DFT results

## BaSrZrTiO6 (F-43m), +4.5% [001] uniaxial strain, lateral dimensions fixed
HSE06 hybrid DFT results
calculated minimum direct band gap: 3.675 eV

## CdZnTe2 (P-4m2), uniaxial strain ∥ [110]: +2%
HSEsol results
calculated minimum direct band gap: 1.528 eV
median energy of optical excitations: 4.900 eV

## SrHOF (P63mc)
HSE06 hybrid DFT results
calculated minimum direct band gap: 6.616 eV

## C24H16S2 (P21/c), at a pressure of 2 GPa
mTASK results
calculated minimum direct band gap: 2.337 eV

## monoclinic aluminum niobate (C2/m)
GW (G0W0@HSE06) results
calculated minimum direct band gap: 6.482 eV

## Nb2MoO8 (Cmm2), at the lattice parameters of V2MoO8
v2-sregTM results
calculated minimum direct band gap: 2.080 eV

## Cs3SbO4 (Imm2), at the lattice parameters of Cs3BiO4
B1WC results
calculated minimum direct band gap: 4.172 eV

## Mg3ZnPb2S4Se2 (P1), -0.75% isotropic strain within the (001) plane
mBJ results
calculated minimum direct band gap: 2.604 eV